Calculated properties

The (010) surface of Hf2CoAu (P21/m) (8.3 Å film) was studied in HISS, where its density of states N(E) averaged over approximately E_F ± 0.2 eV equals 0.529 states/eV per atom.
Within DFT-r2SCAN, a TaRu3Co2Al4(010) slab (Amm2) (8.4 Å slab) (remark: doubtful) is found to have a WF of 4.71 eV.
Zn_i[0] in Sc2Au2Zn3 (C2/m) (28-atom supercell, referenced to the pure elements) was studied in PET-OMat-S (machine-learned potential), where its E_form equals 0.59 eV.
Within DFT-PBEsol, a Cs2KRhCl6(110) slab (Fm-3m) (14.9 Å slab) is found to have an ionization energy of 5.29 eV.
Within r²SCAN+rVV10, ordered Rb0.5K0.5ZnP (P-3m1) is found to have a directional harmonic mean hole mass ⟨1/m_h*⟩⁻¹ of 0.221 m_e.
A neutral In-on-Y antisite in Y2Cu3InGa4 (P-4m2) (30-atom cell) was studied in DFT-r2SCAN, where its density of states N(E) averaged over approximately E_F ± 0.4 eV equals 0.343 states/eV per atom.
an Y2SiSe(110) slab (I41/amd) (8.1 Å slab) was studied in r²SCAN+SOC (remark: doubtful: it includes the strain energy of another functional's geometry), where its specific surface energy equals 1.35 J/m2.
Cd_In in Ti2Pd2InSb (Fdd2) (sublattice concentration 1/4) was studied in DFT-HSE06 (remark: doubtful: it includes the strain energy of another functional's geometry), where its substitution energy E_sub equals 1.35 eV.